DFT results

ωB97X-D3(BJ) predicts that the RhCl(PF3)2·CH3CH(CH3)OH adduct preceding gas-phase protolysis to Rh(CH3CH(CH3)O)(PF3)2 and HCl (singlet spin state) has a scissile Rh–Cl bond distance of 2.33 Å, a Mayer bond order of the Rh–Cl bond broken in the reaction of 0.72, a scissile H–O bond distance of 0.98 Å, a Mayer bond order of the H–O bond broken in the reaction of 0.90, a r_Rh–O (bond formed during the reaction) of 2.15 Å and a Mayer bond order for the rhodium–oxygen bond established in the course of the reaction of 0.32.